Calculated properties

Stillinger-Weber (force field) predicts that Hg3STe2 (No. 44) has a bulk modulus B_0 of 48 GPa.

r²SCAN gives Zr3AlC2N2 (No. 156) (on the lattice of Nb3AlC2N2) a calculated E_gap of 0.00 eV.

HSE gives NaAgGa2Te4 (No. 82) an average volume per atom of 32.6 Å³/atom.

LDA gives GaSeI (No. 12) a lowest Γ-point phonon frequency excluding acoustic modes (imaginary reported as negative) of 29.77 cm^-1.

PBEsol+D3(BJ) predicts that Ag2CdPbSe2Te2 (No. 42) has a N(E) within ~0.2 eV of E_F of 0.318 states/eV per atom.

MS0 predicts that NaSbSe2 (No. 166) (-1.5% biaxial strain in the (11-20) plane) has a total energy per atom referenced to zero strain of 3.688 meV/atom and an average in-plane normal stress (+ tensile, − compressive) of -1.362 GPa.

GGA-PBEsol predicts that Ba2Ca2P2O (No. 139) has a direction-averaged hole mass m_h (harmonic mean) of 0.230 m₀, a G_H of 34.49 GPa, an E_Hill of 85.08 GPa, an elastic stiffness constant C11 of 116.0 GPa and an elastic stiffness constant C12 of 32.03 GPa.

r²SCAN predicts that NiSnO3 (No. 148) has a net magnetization of 0.40 μB/atom.